Computed values

formula & system & method & remark & H-N distance at the transition state (a bond that the reaction forms) [Å] & Hf-N distance at the transition state (a bond that the reaction forms) [Å] & N-H distance at the transition state (a bond that the reaction breaks) [Å] & Hf-N distance at the transition state (a bond that the reaction breaks) [Å] & lower bound on the transition state's imaginary frequency [cm-1] \\
\hline
TiN(111) capped by a complete NH layer occupying the next N layer's sites & reaction N-H* + Hf(NEtMe)4 → N-Hf(NEtMe)3* + HNEtMe (first ligand exchange), in-plane supercell area 0.93 nm² & r²SCAN+rVV10 & crowded by its periodic images & 1.15 & 3.26 & 1.47 & 2.20 & 41 \\